Calculated properties

When a slab model of the monoclinic ZrO2 (001) surface (P21/c, free-standing, 6 cation layers) (2×1 cell, bare, doped with 2 Sm for Zr and 1 O vacancy per 54 Å² cell, dopants in the outermost cation layer) is calculated with one-shot HSE06 on r2SCAN+rVV10 orbitals and geometries (remark: not checked against measurements), the Sm incorporation energy from bixbyite Sm2O3 with monoclinic ZrO2 formed is -0.109 eV per Sm.